DFT results

[LDA] Y3SiC (Pm-3m), on the lattice of Sc3SiC: density of states N(E) averaged over approximately E_F ± 0.2 eV = 0.322 states/eV per atom
[r2SCAN+SOC] IrIn6 (P4/mmm), +3% biaxial strain in the (110) plane: density of states N(E) averaged over approximately E_F ± 0.2 eV = 0.450 states/eV per atom
[vdW-DF3-opt1] Pd2AuZn3 (P4/mmm), +0.5% biaxial strain in the (001) plane: density of states N(E) averaged over approximately E_F ± 0.2 eV = 0.288 states/eV per atom, strain energy = 0.306 meV per atom, avg. in-plane stress (+ = tension) = 0.351 GPa
[LDA] Sc3NiZn2 (P4/mmm): density of states N(E) averaged over approximately E_F ± 0.2 eV = 0.801 states/eV per atom
[AM05] V2CN (P-6m2): density of states N(E) averaged over approximately E_F ± 0.2 eV = 0.566 states/eV per atom, average v_F = 4.065 10⁵ m/s
[LDA] γ′-Ni3Al (Pm-3m, No. 221): density of states N(E) averaged over approximately E_F ± 0.2 eV = 1.075 states/eV per atom, average v_F = 2.214 10⁵ m/s
[r²SCAN] Ti2CuIn (P4/mmm, No. 123): density of states N(E) averaged over approximately E_F ± 0.2 eV = 0.599 states/eV per atom, average v_F = 4.216 10⁵ m/s, spin polarization near the Fermi level = 24.80 %, largest single-site spin moment (m_max) = 0.979 μB
[MS-PBEl] Ta2GaC MAX phase (P63/mmc, No. 194), +1.2% isotropic strain within the (0001) plane: density of states N(E) averaged over approximately E_F ± 0.2 eV = 0.391 states/eV per atom, strain energy = 3.893 meV per atom, avg. in-plane stress (+ = tension) = 3.682 GPa
[HSE06] VGeSb (I4mm, No. 107): density of states N(E) averaged over approximately E_F ± 0.2 eV = 0.181 states/eV per atom, average v_F = 3.286 10⁵ m/s, G_Hill = 103.4 GPa, VRH-averaged elastic modulus E = 244.0 GPa, elastic constant C11 = 260.6 GPa, elastic constant C12 = 64.34 GPa
[r2SCAN+SOC] PdCu4Sb (F-43m), +1.12% shear strain between [001] and [110]: density of states N(E) averaged over approximately E_F ± 0.2 eV = 0.387 states/eV per atom, strain energy = 0.239 meV per atom, τ_shear = 0.504 GPa
[vdW-DF-cx] Ir3Zn (Cmmm, No. 65): density of states N(E) averaged over approximately E_F ± 0.2 eV = 0.839 states/eV per atom, average v_F = 4.684 10⁵ m/s
[HSE06] SrZn2 (P4/nmm, No. 129), same cell size and shape as SrAl2: density of states N(E) averaged over approximately E_F ± 0.2 eV = 0.541 states/eV per atom